compound & system & theory & remark & electron affinity [eV] \\
\hline
ordered CrI0.5Br2.5 & two-dimensional (2D) nanosheet, -2% biaxial strain in its plane & PBE & doubtful & 4.4 \\
PtMoSe3Te & two-dimensional (2D) nanosheet & PBEsol & doubtful & 5.2 \\